Simulation summary

CoFeZr4 (I422, No. 97), neutral vacancy on the Zr sublattice, 24-atom supercell, elemental reference states; DFT (LDA) (remark: doubtful: it includes the strain energy of another functional's geometry); formation energy: 3.3 eV
Pb5SSe3Te (Cm, No. 8), neutral vacancy on the Se sublattice (site 1 of 3), 30-atom supercell, elemental reference states; DFT (r2SCAN); formation energy: 2.5 eV
Zn3Hg4CdTe8 (Cmm2, No. 35), neutral vacancy on the Zn sublattice (site 1 of 2), 32-atom supercell, elemental reference states; DFT (r2SCAN) (remark: doubtful); formation energy: 2.1 eV
Ca4LuB3O10 (Cm), neutral O vacancy (site 5 of 6), 36-atom cell, from the pure elements; PBEsol+D3(BJ) (remark: doubtful: it includes the strain energy of another functional's geometry); formation energy: 6.5 eV
Co6Sc2B (Fm-3m, No. 225), neutral vacancy on the Co sublattice, 36-atom supercell, elemental reference states; DFT-PBEsol; formation energy: 1.3 eV
Pt2YBaP2 (P-3m1, No. 164), neutral vacancy on the Ba sublattice, 24-atom supercell, elemental reference states; DFT-PBEsol; formation energy: 3.8 eV
Au12Cu3Zn (P4/mmm), neutral Cu-on-Au antisite (site 5 of 5), 32-atom cell, from the pure elements; DFT-PBEsol; formation energy: 0.0 eV
AlCu2Mn Heusler alloy (Fm-3m, No. 225), neutral vacancy on the Cu sublattice, 32-atom supercell, elemental reference states; PET-OMat-S (machine-learned potential); formation energy: 0.9 eV
WMoSSe3 (P21/m), neutral W-on-Mo antisite, 24-atom cell, from the pure elements; HSE06+D3(BJ) (remark: doubtful: it includes the strain energy of another functional's geometry); formation energy: 0.3 eV
MgBaAsH (P4/nmm, No. 129), neutral H interstitial, 32-atom supercell, elemental reference states; DFT (r2SCAN); formation energy: 1.3 eV
Ga3Ta2Hf3 (P-31m, No. 162), neutral Ta on the Ga site, 48-atom supercell, elemental reference states; hybrid DFT (HSE06) (remark: doubtful: it includes the strain energy of another functional's geometry); formation energy: 2.3 eV
Al3P2As (Pm, No. 6), neutral interstitial Li atom, 48-atom supercell, elemental reference states; DFT-PBEsol (remark: doubtful: the k-mesh, or the interpolation on it, may be too coarse); formation energy: 0.0 eV
MgRh4Zn3 (R-3m), neutral Zn vacancy (site 2 of 2), 32-atom cell, from the pure elements; optB88-vdW (remark: doubtful: it includes the strain energy of another functional's geometry); formation energy: 3.1 eV
Cu4IrTa (F-43m, No. 216), neutral vacancy on the Ta sublattice, 24-atom supercell, elemental reference states; optB88-vdW (remark: doubtful: it includes the strain energy of another functional's geometry); formation energy: 3.4 eV
NbZnF6 (P312, No. 149), neutral interstitial Ar atom, 24-atom supercell, elemental reference states; PET-MAD-S 1.6 (machine-learned potential); formation energy: 2.8 eV
Mo4W2Ta3 (P-3m1, No. 164), neutral vacancy on the Mo sublattice (next to 1 Mo, 4 Ta and 3 W), 36-atom supercell, elemental reference states; DFT-PBEsol; formation energy: 4.1 eV
RuCaB (P4/nmm, No. 129), neutral vacancy on the B sublattice, 24-atom supercell, elemental reference states; DFT (r2SCAN); formation energy: 2.9 eV
NbTa2Hf3C6 (P-1, No. 2), neutral vacancy on the Ta sublattice, 24-atom supercell, elemental reference states; DFT-PBEsol; formation energy: 7.1 eV
PbGe2Br6 (R-3m, No. 166), neutral Ge on the Pb site, 36-atom supercell, elemental reference states; r²SCAN+rVV10+SOC (remark: doubtful: it includes the strain energy of another functional's geometry); formation energy: 0.9 eV
AgFr2SbCl6 (Fm-3m, No. 225), neutral vacancy on the Cl sublattice, 30-atom supercell, elemental reference states; DFT-PBEsol; formation energy: 2.8 eV
NiRu2Ba3O9 (P-3m1, No. 164), neutral vacancy on the Ba sublattice (site 1 of 2), 30-atom supercell, elemental reference states; r²SCAN-L (remark: not the ground state; doubtful: it includes the strain energy of another functional's geometry); formation energy: 8.6 eV
ZnLaSi (P63/mmc, No. 194), neutral vacancy on the La sublattice (site 2 of 2), 36-atom supercell, elemental reference states; vdW-DF-cx (remark: doubtful: it includes the strain energy of another functional's geometry); formation energy: 4.6 eV
RbKMgH4 (I4mm), neutral Rb-on-K antisite, 63-atom cell, from the pure elements; vdW-DF-cx (remark: doubtful: it includes the strain energy of another functional's geometry); formation energy: 0.0 eV
PtSc3C (Imma, No. 74), neutral Sc on the Pt site, 30-atom supercell, elemental reference states; hybrid DFT (HSE06) (remark: doubtful: it includes the strain energy of another functional's geometry); formation energy: 3.7 eV
Zn4NbTi (F-43m, No. 216), neutral Ti on the Zn site, 24-atom supercell, elemental reference states; DFT-PBEsol; formation energy: 0.5 eV
Cu4RhTi (F-43m, No. 216), neutral Ti on the Rh site, 24-atom supercell, elemental reference states; DFT-PBEsol; formation energy: 0.7 eV
SnSi11 (C222), neutral Sn-on-Si antisite (site 5 of 5), 24-atom cell, Sn-rich; AM05; formation energy: 0.7 eV
SnCdS2 (P4/mmm, No. 123), neutral S on the Sn site, 32-atom supercell, elemental reference states; rVV10; formation energy: 2.2 eV
Ge5Si2C (Cmm2, No. 35), neutral vacancy on the Ge sublattice (site 3 of 3), 32-atom supercell, elemental reference states; DFT (r2SCAN); formation energy: 1.9 eV
Ca2RhZn3 (R-3m), neutral Rh vacancy, 24-atom cell, from the pure elements; DFT (r2SCAN); formation energy: 2.1 eV
TiNbMo2 (Fm-3m), neutral Nb vacancy, 32-atom cell, from the pure elements; PET-MAD-S 1.6 (machine-learned potential); formation energy: 3.8 eV
Sn3GeS3Se5 (P3m1, No. 156), neutral vacancy on the Se sublattice (site 3 of 5), 48-atom supercell, elemental reference states; PET-OMat-S (machine-learned potential) (remark: doubtful: it includes the strain energy of another functional's geometry); formation energy: 1.0 eV